Computed values

- a-InGaZnO₄ (low density, 4.75 g/cc), O atom (bonded to 2 In and 1 Ga; 3.90 Å from the defect) (the higher in coupling of 2 such) at interstitial H (charge -1; as H on metal; nearest metals Ga at 1.5 Å, In at 3.0 Å, Ga at 3.2 Å, Ga at 3.4 Å and Ga at 3.5 Å): LAK on r²SCAN geometries (remark: such values missed their lab check; a learned potential made the glass; usually not the lowest form at this charge) NQCC C_Q for ¹⁷O 3.03 MHz